{"compound": "ZrCo₂Zn", "space_group": "No. 123", "method": "HISS", "near-Fermi-level density of states (DOS, window half-width ≈ 0.4 eV) [states/eV per atom]": 0.169}